compound	case	theory	remark	result
self-trapped holes (a peroxide at charge +2) in amorphous InGaZnO4 of low density (5.53 g/cm³)	localized within a few Å of a VBM O site, initially bonded to Ga (1.95 Å), Zn (1.97 Å), Zn (2.04 Å) and Zn (2.08 Å), EF = E_CBM, vs. the perfect film	DFT-r2SCAN	a learned potential made the glass; not checked against measurements, and a related check on crystals missed; a single hole may be bound too weakly; one site in one model; includes a lasting rearrangement of the glass; a lower form of another sort isn't counted; the holes would rather be in the valence band	formation energy in charge state +1 1.65 eV
interstitial B near the interface of HfO2/SiO2 on Si(001) (model 2)	0.0 Å into the amorphous SiO2 from interface 3, the second interface of SiO2 with HfO2, bonded to 2 O at charge +3, bonded to 2 Hf + 1 O at charge -1, Fermi level at the VBM of Si, against α-rhombohedral B	DFT-r2SCAN	one site in one model; includes a wider rearrangement of the stack; not converged with the cell's size; its depth differs with its charge; not checked against measurements	defect formation energy in charge state +3 2.45 eV
Co(CH3CH(CH3)NCHCNCH(CH3)CH3)(iPr-dad) adsorbed on Co/Si-terminated CoSi2(110)	iPr-dad: 1,4-diisopropyl-1,4-diazabutadiene	optB88-vdW//rev-vdW-DF2	the same calculation in rev-vdW-DF2 missed its lab check	ΔE_form (ref. Co(s), CH₄(g), NH₃(g), H₂(g)) 12.22 eV
HCO adsorbed on the Ru(0001) surface precovered with 11.8 × 10^14 O atoms/cm²	supercell area of 1.02 nm²	RPBE//rev-vdW-DF2	the same calculation in rev-vdW-DF2 missed its lab check on clean surfaces	formation energy taking CH₄(g), H₂O(g) and H₂(g) as reference states 2.78 eV
near-interface N_O in an a-Al₂O₃/a-InGaZn₄O₇ stack	0.3 Å into the amorphous Al2O3 from interface 1, at a site bonded to 1 Al + 1 Ga + 2 Zn, Fermi level at the VBM of amorphous InGaZn4O7, against N2 molecules and O2 molecules	DFT-r2SCAN	one site in one model; not converged with the cell's size; not checked against measurements	defect formation energy in charge state +1 4.45 eV
interstitial F in amorphous Ga2O3	at a site where it rests at charge -1 as a fluoride ion, with F bonded to Ga at 1.86 Å, Ga at 1.99 Å, Fermi level at the conduction band minimum, against ½F2	DFT-HSE06	a learned potential made the glass; not checked against measurements; one site in one model	formation energy in charge state -1 -4.04 eV
RhCl adsorbed on the Si-terminated (011) surface of MnP-type RhSi (axes b < a < c) with 7.6 Cl per nm² adsorbed beforehand	supercell area of 1.58 nm²	RPBE//rev-vdW-DF2	the same calculation in rev-vdW-DF2 missed its lab check on clean surfaces; the surface itself rearranges; the layer rearranges into a higher form than its reference, and a lower one may exist	ΔEf (vs. Rh(s), HCl(g), H₂(g)) 1.02 eV
O on C's site near the interface of SiO2 on the polar faces of 4H-SiC	6.2 Å into the 4H-SiC from interface 2, the C face, (000-1), of 4H-SiC against SiO2, at a site bonded to 4 Si, Fermi level at the VBM of 4H-SiC, against O2 molecules and graphite	DFT-r2SCAN	one site in one model; not checked against measurements	defect formation energy in charge state +2 -3.45 eV; defect formation energy in charge state +1 -1.77 eV; defect formation energy in charge state 0 0.28 eV
atomic H adsorbed on Si-terminated tetragonal MoSi2(112) precovered with 7.3 H per nm²	1.65 nm² cell	rev-vdW-DF2	this method missed its lab check on clean surfaces	formation energy referenced to gas-phase H₂ -0.29 eV
AlClI surface species on a NiAl(100) slab with aluminum termination	-	optB88-vdW//rev-vdW-DF2	the same calculation in rev-vdW-DF2 missed its lab check; some starts fell apart, so it may be short-lived	ΔE_form (ref. Al(s), HCl(g), HI(g), H₂(g)) -4.05 eV
CH₂CCH(CH₂)O/Ir(100)	-	rev-vdW-DF2	this method missed its lab check	formation energy taking CH₄(g), H₂O(g) and H₂(g) as reference states 3.16 eV
V_Ge near the GeO₂/Ge(001) interface	0.9 Å into the Ge from interface 1, at a site bonded to 2 Ge + 2 O, Fermi level at the VBM of Ge, against Ge	DFT-HSE06	one site in one model; includes a wider rearrangement of the stack; not converged with the cell's size; not checked against measurements	defect formation energy in charge state -2 2.67 eV; defect formation energy in charge state -3 3.58 eV